Computed values

Within r2SCAN with HSE06's shift, amorphous In59Sn31Zn10 oxide (remark: a learned potential made the glass) is found to have a theoretical Tauc optical gap of 2.05 eV and a n (λ = 633 nm) of 2.123. Within r2SCAN with HSE06's shift, amorphous As10In8P7Se75 (remark: a learned potential made the glass) is found to have a n (λ = 1550 nm) of 2.750.